Computed values

crystal  symmetry  case  theory  energy of formation [eV]
orthorhombic ordered In₀.₇₅Al₀.₂₅N  Pmn2₁, #31  Vac_In⁰ (site 2 of 3), 32-atom cell, from the pure elements  PBEsol  6.22